Simulation summary

[DD-PBE0] amorphous gallium tin oxide (Ga:Sn = 1:1 in atomic ratio) with interstitial hydrogen, mean over sites (remark: a learned potential made the glass; not checked against measurements; only 5 of 12 sites gave a value): lowest single-hop barrier (charge -1, from H on metal to a hydroxyl) = 0.67 eV